First-principles data

Formula, Symmetry, Functional, Enthalpy of formation [eV/atom]
TaZrN3, "Pnma, No. 62", DFT-r2SCAN, -1.50
WNaKO4, "I-4, No. 82", DFT-HSE06, -2.15
Sr2Li11N5, "Cmmm, No. 65", DFT-r2SCAN, -0.50
SnSe2O6, "P2_1/c, No. 14", DFT-r2SCAN, -1.14